DFT results

SrPdCl6 in R-3, no. 148
functional: LDA
lowest Γ-point phonon frequency excluding acoustic modes (imaginary reported as negative): 72.86 cm⁻¹

Nb2TaMo in Fm-3m
functional: SevenNet-l3i5 (machine-learned potential)
lowest Γ-point phonon frequency excluding acoustic modes (imaginary reported as negative): 120.7 cm⁻¹

Co3PtCu2 in Amm2, no. 38
functional: MACE-MPA-0 (machine-learned potential)
lowest Γ-point phonon frequency excluding acoustic modes (imaginary reported as negative): 105.1 cm⁻¹

BeHgMgS3 in Imm2, no. 44
functional: MACE-MPA-0 (machine-learned potential)
lowest Γ-point phonon frequency excluding acoustic modes (imaginary reported as negative): 45.36 cm⁻¹

MgScInAl in Pmmm, no. 47
functional: PET-OMAD-S (machine-learned potential)
lowest Γ-point phonon frequency excluding acoustic modes (imaginary reported as negative): 130.7 cm⁻¹

Co2NiIn in P4/mmm, no. 123
functional: MACE-MPA-0 (machine-learned potential)
remark: doubtful: it relaxed to a cell whose proportions differ from the given one's by over 8%
lowest Γ-point phonon frequency excluding acoustic modes (imaginary reported as negative): 22.84 cm⁻¹

CaRhFeP2 in I-4m2, no. 119
functional: PBEsol
lowest Γ-point phonon frequency excluding acoustic modes (imaginary reported as negative): 168.4 cm⁻¹

PN2Br5 in P1
functional: PET-MAD-S 1.6+D3(BJ) (machine-learned potential)
remark: doubtful: the cell isn't fully relaxed
lowest Γ-point phonon frequency excluding acoustic modes (imaginary reported as negative): 35.49 cm⁻¹

Sc4RhCu2Ga in R-3m, no. 166
functional: PET-OMat-S (machine-learned potential)
lowest Γ-point phonon frequency excluding acoustic modes (imaginary reported as negative): 80.79 cm⁻¹

InLiO2 in P63/mmc
functional: PBEsol
lowest Γ-point phonon frequency excluding acoustic modes (imaginary reported as negative): -123.1 cm⁻¹
average ε∞: 3.733
isotropically averaged refractive index n(λ → ∞): 1.932

Au5Pd2Zn in I4/mmm, no. 139
functional: MACE-MPA-0 (machine-learned potential)
lowest Γ-point phonon frequency excluding acoustic modes (imaginary reported as negative): 59.69 cm⁻¹

SrIrRu in Imma
functional: PBEsol
lowest Γ-point phonon frequency excluding acoustic modes (imaginary reported as negative): -96.09 cm⁻¹

C12H11Cl3CoN6 in P-1, at 3 GPa
functional: rVV10
lowest Γ-point phonon frequency excluding acoustic modes (imaginary reported as negative): 29.76 cm⁻¹

Y5Si2O12 in C2/m, no. 12
functional: SevenNet-0 (machine-learned potential)
lowest Γ-point phonon frequency excluding acoustic modes (imaginary reported as negative): 114.3 cm⁻¹

Pb2TaO4 in I4/mmm, no. 139
functional: MACE-MPA-0 (machine-learned potential)
lowest Γ-point phonon frequency excluding acoustic modes (imaginary reported as negative): -77.87 cm⁻¹

PtAl4Pb in P4/mmm, no. 123
functional: HSE06
lowest Γ-point phonon frequency excluding acoustic modes (imaginary reported as negative): 59.99 cm⁻¹

Zr7AlN2 in Fm-3m, no. 225
functional: HSE06
lowest Γ-point phonon frequency excluding acoustic modes (imaginary reported as negative): 71.64 cm⁻¹

NaIn2I3 in Immm
functional: SevenNet-0 (machine-learned potential)
lowest Γ-point phonon frequency excluding acoustic modes (imaginary reported as negative): 21.83 cm⁻¹

GeCO4 in I-4, no. 82
functional: optB88-vdW
lowest Γ-point phonon frequency excluding acoustic modes (imaginary reported as negative): 200.6 cm⁻¹
onset of the high-absorption region (α ≥ 10/μm): 5.072 eV
R at 589 nm: 9.294 %
index of refraction at 589 nm: 1.877
optical extinction coefficient at a wavelength of 589 nm: 0.000
index of refraction at 193 nm: 1.675

MnPtCoSn in F-43m, no. 216
functional: SOGGA11
lowest Γ-point phonon frequency excluding acoustic modes (imaginary reported as negative): 120.2 cm⁻¹

La2SiBr2 in R-3m, no. 166
functional: PET-OMAD-S+D3(BJ) (machine-learned potential)
lowest Γ-point phonon frequency excluding acoustic modes (imaginary reported as negative): 59.04 cm⁻¹

Ag7Pd2 in I4/mmm, no. 139
functional: PET-OMat-S (machine-learned potential)
lowest Γ-point phonon frequency excluding acoustic modes (imaginary reported as negative): 35.95 cm⁻¹

RhPt3 in Pm-3m, no. 221, (001) plane strained biaxially by +1.2%
functional: r2SCAN
lowest Γ-point phonon frequency excluding acoustic modes (imaginary reported as negative): 120.1 cm⁻¹

C10H6N2O4 in P-1, no. 2, at p = 4.5 GPa
functional: rVV10
remark: doubtful: the cell isn't fully relaxed
lowest Γ-point phonon frequency excluding acoustic modes (imaginary reported as negative): 71.28 cm⁻¹